First-principles data

| Formula | Space group | experiment | Theory | ΔHf [eV atom⁻¹] |
|---|---|---|---|---|
| Ag3BiSe4 | I-42m | - | r2SCAN+rVV10 | -0.07 |
| mercury beryllium telluride (HgBeTe2) | I-42d | - | r2SCAN+rVV10 | -0.30 |
| B2 AuZn | Pm-3m | formation enthalpy = -46.1 kJ/mol (298 K) | r²SCAN | -0.22 |
| SmPd3S4 | Pm-3n | - | r²SCAN | -1.07 |
| ordered BeGe0.5Si0.5N2 | I-4 | - | HSE06 | -0.99 |
| silver gold sulfide (Ag5Au3S4) | P1 | - | r²SCAN | -0.11 |
| scandium copper antimonide (Sc5Cu2Sb) | I4/mcm | - | r²SCAN | -0.47 |
| hafnium titanium nitride (Hf2TiN2) | P63mc | - | r²SCAN | -1.53 |